Simulation summary

At the HSE06 level, Ga on the Zr site (GaZr) in lead zirconate titanate 50/50 (R3m, #160) (remark: the host's gap is unsure; not checked against measurements) shows a transition level ε(1−/1+) measured from the VBM of 0.30 eV and a transition level ε(1−/1+) measured down from the CBM of 3.63 eV. At the HSE06 level, Cl on the S site (ClS) in rhombohedral moly disulfide (Wyckoff 3a site, 3-fold coordinated by Mo, mean neighbour distance 2.40 Å) (remark: a charge may not be stable; this method missed its lab check) shows a transition level ε(1−/0) measured from the VBM of 1.30 eV and a transition level ε(1−/0) measured down from the CBM of 0.04 eV. According to DD-RSH-CAM, interstitial Au in cubic Y2O3 (Ia-3) (remark: a lower state may be missing; spin-orbit coupling matters here, and is left out; the carriers may be the host's own; less sure for a partly filled d or f shell; the host's gap may be too wide; the guest may have taken a host atom's site; this method missed its lab check) has a transition level ε(1−/1+) measured from the VBM of 4.57 eV and a transition level ε(1−/1+) measured down from the CBM of 2.51 eV. According to r²SCAN with HSE06 band edges, Ru on the La site (RuLa) in hexagonal lanthanum sesquioxide (remark: less sure for a partly filled d or f shell; r2SCAN misplaces the host's 4f levels; the host's gap may be too narrow) has a transition level ε(2+/3+) measured from the VBM of 0.87 eV, a transition level ε(2+/3+) measured down from the CBM of 4.41 eV, a transition level ε(0/2+) measured from the VBM of 2.20 eV, a transition level ε(0/2+) measured down from the CBM of 3.08 eV, a transition level ε(1−/0) measured from the VBM of 3.14 eV and a transition level ε(1−/0) measured down from the CBM of 2.14 eV. According to HSE06, Co on the Hf site (CoHf) in m-hafnium(IV) oxide (remark: less sure for a partly filled d or f shell; the host's gap may be too narrow; this method missed its lab check) has a transition level ε(0/1+) measured from the VBM of 0.45 eV, a transition level ε(0/1+) measured down from the CBM of 5.24 eV, a transition level ε(1−/0) measured from the VBM of 0.83 eV, a transition level ε(1−/0) measured down from the CBM of 4.85 eV, a transition level ε(2−/1−) measured from the VBM of 2.15 eV and a transition level ε(2−/1−) measured down from the CBM of 3.53 eV. At the r²SCAN+rVV10 level, Al substitutional at the Mo site of freestanding single-layer 2H-MoSe2 (remark: such values missed their lab check) shows a transition level ε(2−/1−) measured from the VBM of 1.72 eV, a transition level ε(2−/1−) measured down from the CBM of -0.15 eV and a (-1/-2) transition level referenced to vacuum of -3.86 eV. According to r²SCAN with HSE06 band edges, Re on Si's site in α-quartz SiO2 (P3221) (remark: spin-orbit coupling matters here, and is left out; less sure for a partly filled d or f shell; the host's gap may be too narrow) has a transition level ε(0/1+) measured from the VBM of 3.90 eV, a transition level ε(0/1+) measured down from the CBM of 3.90 eV, a transition level ε(1−/0) measured from the VBM of 5.81 eV, a transition level ε(1−/0) measured down from the CBM of 1.99 eV, a transition level ε(2−/1−) measured from the VBM of 6.49 eV and a transition level ε(2−/1−) measured down from the CBM of 1.30 eV. At the HSE06 level, Hg on the Si site (HgSi) in β-trisilicon tetranitride (total magnetic moment 1 μB for q = -1 and 0 μB for q = -2) shows a transition level ε(2−/1−) measured from the VBM of 1.54 eV and a transition level ε(2−/1−) measured down from the CBM of 4.23 eV. According to DD-RSH-CAM, Gd on the Ga site (GdGa) in α-gallium sesquioxide (R-3c, #167) (remark: the host's gap may be too wide; 4f levels left out) has a transition level ε(0/1+) measured from the VBM of 1.54 eV and a transition level ε(0/1+) measured down from the CBM of 4.37 eV. At the rev-vdW-DF2 level, vacant Si site in freestanding monolayer MoSi2N4 (remark: a carrier spreads over the cell; such values missed their lab check) shows a transition level ε(1−/0) measured from the VBM of 0.14 eV, a transition level ε(1−/0) measured down from the CBM of 1.62 eV and a (0/-1) transition level referenced to vacuum of -5.44 eV. According to HSE06, S on the O site (SO) in hafnium zirconate (Pc, #7) (ordered alloy, lowest-energy configuration for each charge state) (remark: not checked against measurements) has a transition level ε(0/2+) measured from the VBM of 1.96 eV, a linear pressure coefficient of ε(+2/0) − E_VBM of -15 meV/GPa and a pressure dependence of the (+2/0) level depth below E_C, d(E_C − E_T)/dP of 26 meV/GPa. At the dielectric-dependent range-separated hybrid r²SCAN level, an adatom of B on free-standing monolayer 2H-WSe2 (remark: the same atoms are lower as another defect; such values missed their lab check) shows a transition level ε(0/1+) measured from the VBM of 1.29 eV, a transition level ε(0/1+) measured down from the CBM of 1.29 eV, a (+1/0) transition level referenced to vacuum of -4.48 eV, a transition level ε(1−/0) measured from the VBM of 2.22 eV, a transition level ε(1−/0) measured down from the CBM of 0.36 eV and a (0/-1) transition level referenced to vacuum of -3.55 eV. At the DD-RSH-CAM level, Ti on the Si site (TiSi) in zircon-type hafnium(IV) silicate (remark: less sure for a partly filled d or f shell; this method missed its lab check) shows a transition level ε(1−/0) measured from the VBM of 6.30 eV and a transition level ε(1−/0) measured down from the CBM of 2.56 eV. According to G0W0@r²SCAN + r²SCAN relaxation energies, interstitial Zn in B4C (Cm) (remark: a lower state may be missing; the host's gap may be too narrow; not converged with the cell's size; not checked against measurements) has a transition level ε(0/2+) measured from the VBM of 2.29 eV and a transition level ε(2−/0) measured from the VBM of 3.23 eV. At the HSEsol level, an O–Si defect pair (O(i)–Si(Ga)) in indium gallium zinc oxide (P2/m, #10) (cation-ordered structure, lowest-energy configuration for each charge state) (remark: the pair may not be bound; not checked against measurements) shows a transition level ε(1+/2+) measured from the VBM of 0.27 eV, a linear pressure coefficient of ε(+2/+1) − E_VBM of -29 meV/GPa and a pressure dependence of the (+2/+1) level depth below E_C, d(E_C − E_T)/dP of 52 meV/GPa. At the HSE06 level, B on N's site in Si2ON2 (Cmc21) (remark: the host's gap may be too narrow) shows a transition level ε(2−/1−) measured from the VBM of 5.09 eV and a transition level ε(2−/1−) measured down from the CBM of 1.51 eV. According to rev-vdW-DF2, N on W's site in free-standing monolayer WSi2N4 (remark: such values missed their lab check) has a transition level ε(0/1+) measured from the VBM of 0.00 eV, a transition level ε(0/1+) measured down from the CBM of 2.08 eV, a (+1/0) transition level referenced to vacuum of -5.35 eV, a transition level ε(1−/0) measured from the VBM of 0.96 eV, a transition level ε(1−/0) measured down from the CBM of 1.12 eV and a (0/-1) transition level referenced to vacuum of -4.39 eV. At the rev-vdW-DF2 level, substitutional Ta on the Hf site in freestanding 1T-HfSe2 monolayer (remark: such values missed their lab check) shows a transition level ε(0/1+) measured from the VBM of 0.28 eV, a transition level ε(0/1+) measured down from the CBM of 0.29 eV, a (+1/0) transition level referenced to vacuum of -5.42 eV, a transition level ε(1−/0) measured from the VBM of 0.62 eV, a transition level ε(1−/0) measured down from the CBM of -0.05 eV and a (0/-1) transition level referenced to vacuum of -5.07 eV. According to r2SCAN, Mo on the Si site (MoSi) in 4H-carborundum (lowest-energy structure taken separately for each charge) (remark: its two charges lie on unlike sites or axes; not checked against measurements) has a transition level ε(1+/2+) measured from the VBM of 0.27 eV, a linear pressure coefficient of ε(+2/+1) − E_VBM of 4 meV/GPa and a pressure dependence of the (+2/+1) level depth below E_C, d(E_C − E_T)/dP of -2 meV/GPa. At the r²SCAN with HSE06 band edges + a polaron self-interaction correction level, H on O's site in B-Nb2O5 (C2/c) (on the 8f site with 2 Nb neighbours at a mean 1.94 Å) (remark: the host's gap is unsure; this method missed its lab check) shows a transition level ε(0/1+) measured from the VBM of 3.56 eV and a transition level ε(0/1+) measured down from the CBM of 0.50 eV. At the r²SCAN+rVV10 with spin–orbit coupling level, B on Te's site in free-standing monolayer 2H-MoTe2 (remark: such values missed their lab check) shows a transition level ε(0/1+) measured from the VBM of -0.24 eV, a transition level ε(0/1+) measured down from the CBM of 1.28 eV, a (+1/0) transition level referenced to vacuum of -5.19 eV, a transition level ε(1−/0) measured from the VBM of 0.40 eV, a transition level ε(1−/0) measured down from the CBM of 0.63 eV and a (0/-1) transition level referenced to vacuum of -4.54 eV. At the r²SCAN+rVV10 on r²SCAN geometries level, lanthanum interstitial in amorphous SiBCN with 8% hydrogen (mean over the most stable site of each cell) (remark: not checked against measurements; the glass is a bond-switching model; the guest binds to a flaw of the glass in some cells; a charge between them is left out, as it didn't stay on the guest) shows a transition level ε(1+/3+) measured from the VBM of 0.53 eV. According to r2SCAN, an oxygen–beryllium divacancy (VO–VBe) in wurtzite beryllium monoxide (lowest-energy structure taken separately for each charge) (remark: its two charges lie on unlike sites or axes; not checked against measurements) has a transition level ε(2−/1−) measured from the VBM of 5.13 eV, a linear pressure coefficient of ε(-1/-2) − E_VBM of -3 meV/GPa and a pressure dependence of the (-1/-2) level depth below E_C, d(E_C − E_T)/dP of 52 meV/GPa. At the HSE06 level, Te substitutional at the W site of freestanding single-layer 2H-WTe2 (remark: the defect holds the carrier little better than the perfect sheet does; such values missed their lab check) shows a transition level ε(2−/1−) measured from the VBM of 1.64 eV, a transition level ε(2−/1−) measured down from the CBM of -0.12 eV and a (-1/-2) transition level referenced to vacuum of -3.35 eV. At the r²SCAN with HSE06 band edges level, Mn on the Si site (MnSi) in zinc blende GeSi (remark: less sure for a partly filled d or f shell; this method missed its lab check) shows a transition level ε(1−/0) measured from the VBM of 0.57 eV and a transition level ε(1−/0) measured down from the CBM of 0.52 eV. At the DD-RSH-CAM level, P at an interstitial site (P(i)) in c-boron monoarsenide (remark: a lower state may be missing; not converged with the cell's size; a charge may not be stable; this method missed its lab check) shows a transition level ε(1−/0) measured from the VBM of 0.81 eV and a transition level ε(1−/0) measured down from the CBM of 0.98 eV. At the rev-vdW-DF2 level, freestanding monolayer 2H-WS2 under 2% biaxial tension with one S vacancy (remark: such values missed their lab check) shows a transition level ε(1−/0) measured from the VBM of 1.57 eV, a transition level ε(1−/0) measured down from the CBM of -0.12 eV and a (0/-1) transition level referenced to vacuum of -4.30 eV. According to r²SCAN with HSE06 band edges + a polaron self-interaction correction, Na on Ti's site in tetragonal BaTiO3 (P4mm) (remark: the perfect host is probably unstable at 0 K; the host's gap is unsure; the carriers probably lie mostly on the host's atoms) has a transition level ε(3−/2−) measured from the VBM of 0.42 eV and a transition level ε(3−/2−) measured down from the CBM of 2.88 eV. According to DD-r²SCAN, a vacancy–Si defect pair (VN–SiGa) in wurtzite gallium mononitride (μ_tot(q = +3) = 1 μB, μ_tot(q = +2) = 0 μB, q = +2 in a metastable atomic configuration) (remark: one charge is never the lowest (negative U); the pair isn't bound at some charges) has a transition level ε(2+/3+) measured from the VBM of 0.70 eV and a transition level ε(2+/3+) measured down from the CBM of 2.99 eV. According to r²SCAN+rVV10, vacant Te site in freestanding monolayer GaTe (remark: such values missed their lab check) has a transition level ε(1−/0) measured from the VBM of 1.44 eV, a transition level ε(1−/0) measured down from the CBM of 0.40 eV, a (0/-1) transition level referenced to vacuum of -4.09 eV, a transition level ε(2−/1−) measured from the VBM of 2.04 eV, a transition level ε(2−/1−) measured down from the CBM of -0.19 eV and a (-1/-2) transition level referenced to vacuum of -3.50 eV. According to DD-PBE0 on r²SCAN geometries, an Cu atom inserted into amorphous Ta2O5 (mean over the most stable site of each cell) (remark: not checked against measurements; a learned potential made the glass) has a transition level ε(1+/2+) measured from the VBM of 2.96 eV. At the dielectric-dependent range-separated hybrid r²SCAN level, Sn on O's site in free-standing monolayer SnO (remark: the same atoms are lower as another defect; an unsure charge correction; such values missed their lab check) shows a transition level ε(1+/2+) measured from the VBM of 1.15 eV, a transition level ε(1+/2+) measured down from the CBM of 4.47 eV and a (+2/+1) transition level referenced to vacuum of -5.91 eV.